Simulation summary

1. orthorhombic AlN7Sc6 (Immm): rSCAN (remark: doubtful: it includes the strain energy of another functional's geometry) ΔH_f -2.06 eV per atom
2. triclinic GaHO3S (P-1): MS2 (remark: doubtful: it includes the strain energy of another functional's geometry) ΔH_f -1.00 eV per atom
3. orthorhombic As3Ga6P2Sb (Pmm2), neutral arsenic interstitial, 24-atom supercell: DFT (r2SCAN) calculated occupied-unoccupied gap 0.000 eV
4. orthorhombic AgPd4 (Immm), (110) face, film thickness 9.0 Å: HISS (remark: doubtful: it includes the strain energy of another functional's geometry) surface energy 1.18 J/m2
5. Ti2Pt9In (P4/mmm), W substituting for Ti, 1 in 4: PBEsol+DMFT long-time d-shell moment in the paramagnet (maximum over sites) 0.064 Bohr magnetons, largest instantaneous d-shell magnetic moment 1.545 Bohr magnetons
6. orthorhombic Pb8Se3Te5 (Pmm2), neutral vacancy on the lead sublattice (site 1 of 6), vs. pure elements, 32 atoms/cell: r²SCAN+rVV10 ΔE_f 2.35 eV
7. monoclinic Mo10W (C2/m), (100) face, film thickness 14.3 Å: hybrid DFT (HSE06) calculated VBM–CBM gap 0.00 eV
8. cubic InTa3 (Pm-3n), magnesium-on-indium substitution, 1 of 8 replaced: DFT (r2SCAN) lattice parameter a 5.293 angstrom, mean distance between the dopant and its 12 nearest neighbours 2.929 angstrom, relative change in volume per atom -0.276 %